Simulation summary

Formula; Symmetry; System; Functional; Remark; Result
subsurface O interstitial in CoAl(110) (Al/Co termination); -; O areal density 1.5 nm⁻², energetically preferred site between 2.15 and 4.3 Å deep; rev-vdW-DF2; -; "vibrational wavenumber of O in the frozen host (lowest of its three modes) 288 cm-1; wavenumber ν̃ of the second highest of three localised oxygen vibrations in a static lattice 329 cm-1; highest of the three O normal-mode frequencies in a rigid host 725 cm-1"
amorphous In-Ga-Zn-O (In:Ga:Zn = 1:3:2); -; Ga atom (bonded to 4 O at 1.81 to 1.89 Å) (the lower in coupling of 2 such), sample 7, generated by quenching, no defect introduced; r²SCAN; "such values missed their lab check; a learned potential made the glass"; "⁷¹Ga quadrupole coupling constant (C_Q) -6.9 MHz; electric field gradient asymmetry parameter 0.42"
wurtzite ZnO; -; H(i)-Ag(Zn) pair, charge 0, atom: Ag with 1 H at 1.96 Å, 3 O at 2.18 to 2.20 Å and 2 Zn at 2.82 Å, part of the defect; r²SCAN ΔSCF; such values missed their lab check, which had only other elements; "Ag 3d BE shift referenced to the silver-on-zinc defect with charge -1 1.50 eV; initial-state component of the Ag 3d XPS chemical shift, referenced to silver substituting for zinc in the -1 charge state 1.74 eV; final-state component of the Ag 3d CLS (vs. Ag_Zn with q = -1) -0.24 eV"
TaN; P-6m2, no. 187; B trapped at a vacancy of Ta, B–N coordination number 2, E_f(V_Ta) included, reference states: rhombohedral α-B and elemental Ta; r²SCAN; not checked against measurements; heat of solution without zero-point correction 5.12 eV
H-covered Al(100) at a coverage of 6.3 H atoms/nm², starting from the clean surface; -; 1.27 nm² supercell; RPBE//r²SCAN+rVV10; r2SCAN+rVV10 missed its lab check on level shifts; "Φ 4.15 eV; work-function difference, modified minus unmodified surface -0.08 eV"
surface reaction SiCl2I2* → SiCl2I* + I* on the Si-terminated IrSi(011) surface (axes b < a < c); -; -; rev-vdW-DF2; "this method missed its lab check; DFT didn't follow the whole path"; "activation barrier relative to the adsorbed reactant 0.09 eV; apparent activation energy relative to the gas-phase reactant -0.74 eV"
one added water molecule (whole or as two hydroxyls) in amorphous In-Zn oxide (In:Zn = 1:2); -; at a site beside a void where it rests at charge 0 as two hydroxyls, with O bonded to Zn at 1.99 Å, In at 2.18 Å, In at 2.36 Å, and O bonded to In at 2.20 Å, In at 2.21 Å, Zn at 2.46 Å, Fermi level at the conduction band minimum, against water vapour; r²SCAN; "a learned potential made the glass; not checked against measurements, and a related check on crystals missed; without dispersion; one site in one model"; E_form, charge state 0 -1.56 eV
gaseous VF; -; -; ωB97M(2)//PBE0-D3(BJ); -; energy of the broken-symmetry triplet relative to the quintet 52.0 kJ/mol
a-Si3N4 surface bearing 4.3 NH2 groups and 4.3 NH groups per nm²; -; "reaction N-H* + Ru(dmpd)2 → N-Ru(dmpd)* + Hdmpd (Ru(dmpd)2 = bis(2,4-dimethylpentadienyl)ruthenium) at a full inhibitor layer of acetic acid (bound by AcOH + NH2* → C2H3O2* + NH3; 4.3 per nm²), 1.16 nm² surface unit cell, gas-phase pressure of 10 Pa"; transition-state theory on rev-vdW-DF2//r²SCAN+rVV10; "not checked against measurements; a higher saddle may lie on the way; a spectator ligand has slipped on or left its metal; its edge-sharing tetrahedra may be unusually reactive; one patch of a glass that a learned potential made; the slab has a lower form; with estimated vibrations"; "log10 of the net turnover frequency in s⁻¹ at 150 °C, neglecting competing reactions -36.0; log10 of the net turnover frequency in s⁻¹ at 250 °C, neglecting competing reactions -29.6; log10 of the net turnover frequency in s⁻¹ at 350 °C, neglecting competing reactions -25.1"
amorphous-phase SiO2; -; one Cl2 molecule, bottleneck of one cell, ring = 9 Si + 9 O, d(bottleneck center–nearest atom) = 2.46 Å in the unperturbed host, guest–host d_min = 2.85 Å for Cl···O; r²SCAN on r²SCAN+rVV10 geometries; "not checked against measurements; a learned potential made the glass"; "activation energy for permeation, from the gas phase to the top of the easiest path through the glass 0.59 eV; diffusion barrier (highest point on the lowest-barrier path through the glass, relative to the lowest-energy site) 0.84 eV"
Al-O bond-breaking step in wet etching of Al2O3 (modeled by the AlF2(H2O)-OAl(OH)2(H2O) cluster) by liquid water; -; microsolvated by 3 additional waters, hydrolysis in pure water; PBE0-D3(BJ)/SMD//B3LYP-D4; "this method missed its lab check; includes the metal's uptake of water; the metal may hold too few waters; forms with a further bridge, which can be much lower, were left out"; "ΔG of the reactant complex vs. separated reactants (25 °C) -34.5 kJ mol⁻¹; Gibbs energy of the activated complex for aluminum–oxygen bond rupture minus that of the isolated reactants at 25 °C 12.8 kJ mol⁻¹; Gibbs free energy of the product complex relative to the separated reactants at 25 °C -14.8 kJ mol⁻¹"
monoclinic HfO2; P21/c; Zr on Hf's site next to interstitial H, net spin 1 μB at charge 0 and 0 μB at charge -1, in a metastable form at charge 0; DD-r²SCAN; "one charge is never the lowest (negative U); such barriers missed their lab check, and real ones can be far lower"; "classical electron capture barrier at charge 0 from the configuration coordinate diagram 0.36 eV; Marcus barrier for conduction-band electron capture by the 0 charge state 0.31 eV"
H loss from cyclo[CCCH2CH2CHCHCHCH2]* to the surface, giving cyclo[CCCH2CH2CCHCHCH2]* + H*, on Rh(211); -; -; rev-vdW-DF2; -; "C-H bond length in the transition state (breaking bond) 1.62 Å; absolute value of the transition-state imaginary frequency, frozen slab 812 cm-1; net Bader charge on the adsorbate in the activated complex -0.55 e; zero-point energy correction to the forward activation energy -0.24 eV"
Cu; Fm-3m, no. 225; free-standing 1.43 nm thick (100) film, d = 8 ML, current parallel to [001], T = 300 K; r²SCAN; not checked against measurements; "ballistic electrical conductance per unit width with a rigid -0.2 eV shift of the Fermi level 18.2 G₀/nm; ballistic electrical conductance per unit width with a rigid -0.1 eV shift of the Fermi level 18.6 G₀/nm; ballistic electrical conductance per unit width with a rigid +0.1 eV shift of the Fermi level 19.4 G₀/nm; ballistic electrical conductance per unit width with a rigid +0.2 eV shift of the Fermi level 19.7 G₀/nm"
aqueous cleavage of the Si-H bond of Si(BH3⁻)(SiH3)(OH)-H (a cluster model of silicon with boron) by HF; -; associative pathway, 3 additional explicit waters, etchant concentration 1 mol/L; ωB97M-V/SMD//B3LYP-D4; this method missed its lab check; "ΔG of the reactant complex vs. separated reactants (25 °C) 21.8 kJ mol⁻¹; ΔG_TS1 referenced to the separate reactants (Si–F bond making and H transfer, T = 25 °C) 89.8 kJ mol⁻¹; Gibbs free energy change for forming the intermediate adduct from the separated reactants at 25 °C 85.8 kJ mol⁻¹; free-energy change at 25 °C on going from the separated reactants to the second transition state (in which Si–H breaks and 3 H transfers occur) 109.4 kJ mol⁻¹; Gibbs free energy of the product complex relative to the separated reactants at 25 °C -81.0 kJ mol⁻¹"
VN; P-6m2; W on V's site; PBEsol on r²SCAN geometries; not checked against measurements; solution energy of W relative to bulk W and bulk V 1.24 eV